Calculated properties

r2SCAN+rVV10 run on OsLi2Cl6 in R-3, rhombohedral, two-dimensional structure, layer count 1 (remark: doubtful: the run may have ended in a false, metastable or unconverged electronic or spin state) finished: DOS within ~0.2 eV of EF = 0.503 states/eV per atom
WC run on Cu2PuSi2 in I4/mmm, tetragonal (remark: not the ground state) finished: DOS within ~0.2 eV of EF = 1.596 states/eV per atom, spin polarization P close to the Fermi level = 82.98 %, maximum site-projected spin moment = 4.771 μ_B